Computed values

Compound & Symmetry & Theory & Heat of formation [eV/atom] \\
\hline
Fe$_{3}$Cm(BO$_{3}$)$_{4}$ & R32, rhombohedral & r²SCAN+U & -2.5 \\
Zn$_{2}$Sr$_{2}$AsP$_{2}$ & C2/m, monoclinic & r²SCAN & -1.0 \\
Ti$_{2}$O(AsO$_{4}$)$_{2}$·H$_{2}$O & C2, monoclinic & r²SCAN & -2.0 \\
SnInSr$_{2}$Se$_{5}$ & Cmc2$_{1}$, orthorhombic & r²SCAN+rVV10 & -1.4 \\
Sc$_{3}$CaSe$_{4}$ & P4/mmm, tetragonal & r²SCAN & -1.9 \\
In$_{2}$Zn$_{2}$Ca$_{2}$Sr & R-3m, rhombohedral & r²SCAN & -0.4 \\
Sc5PtAg4 & P4/mmm & r²SCAN & -0.5 \\
Mg2ScPaN4 & P2/m & r²SCAN & -1.6 \\
Am$_{2}$Ca$_{3}$Sb$_{3}$O$_{14}$ & C2/m, monoclinic & r²SCAN & -2.6 \\
NiClF$_{2}$ & R-3m, rhombohedral & r²SCAN+U+rVV10 & -1.4 \\
GaMnFe$_{2}$ & F-43m, cubic & r²SCAN & -0.1 \\
YbPt(CO3)2 & P-1 & r²SCAN & -1.6 \\
AgTlK$_{2}$F$_{6}$ & P2$_{1}$/c, monoclinic & r²SCAN & -2.3 \\
Sr3CoTaO7 & Fmm2 & r²SCAN+U & -2.9 \\
K5TcO4Cl2 & Amm2 & r²SCAN & -1.9 \\
N$_{2}$H$_{8}$NbCl$_{6}$ & Fm-3m, cubic & r²SCAN+rVV10 & -1.0 \\